Mg4SiGe3P2As6 (P1, No. 1), under uniaxial strain of -1.5% in the [001] direction by PET-OMat-S (machine-learned potential) → average volume per atom 24.3 Å³/atom
Fe9Al2Ge (P-3m1) by MACE-MPA-0 (machine-learned potential) → average volume per atom 11.9 Å³/atom
MgHgGe2P4 (I-4, No. 82), under uniaxial strain of -1.2% in the [001] direction by TM → average volume per atom 21.8 Å³/atom
GeSi13 (Cm, No. 8), under 0.5 GPa by PET-OMat-S (machine-learned potential) → average volume per atom 20.5 Å³/atom
Cr4CP3 (C2), at 8 GPa by DFT (PBEsol) → average volume per atom 10.2 Å³/atom
SrCaCu2As2 (strontium calcium copper arsenide) (P-3m1, No. 164), under uniaxial strain of +1.5% in the [0001] direction by PET-OMAD-S (machine-learned potential) → average volume per atom 20.7 Å³/atom
MgHgSeTe (P3m1, No. 156) by PET-MAD-S 1.6 (machine-learned potential) → average volume per atom 31.3 Å³/atom
Al2GeTe (I-42d), at 4 GPa by SCAN → average volume per atom 25.1 Å³/atom
CrRu5 (P-62m) by PET-OMat-S (machine-learned potential) → average volume per atom 13.5 Å³/atom
ZrNbPd12Sb2 (zirconium niobium palladium antimonide) (I4/mmm, No. 139), under uniaxial strain of -0.8% in the [100] direction by r2SCAN meta-GGA → average volume per atom 15.9 Å³/atom
zinc tin phosphide (Aem2, No. 39) by PET-OMat-S (machine-learned potential) → average volume per atom 23.3 Å³/atom
CoNi2Cu3Al6 intermetallic (Pm, No. 6) by DFT (PBEsol) → average volume per atom 12.2 Å³/atom
HfPdSb (P-62m) by r2SCAN meta-GGA → average volume per atom 19.4 Å³/atom
Co2PdPtMn8 intermetallic (C2/m, No. 12) by DFT (PBEsol) (remark: doubtful) → average volume per atom 11.6 Å³/atom
RhNi3Cu3Al intermetallic (R3m, No. 160) by MACE-MPA-0 (machine-learned potential) → average volume per atom 12.1 Å³/atom
Zr2Ti3Ge4 (zirconium titanium germanide) (P21/c, No. 14) by PET-OMat-S (machine-learned potential) → average volume per atom 17.2 Å³/atom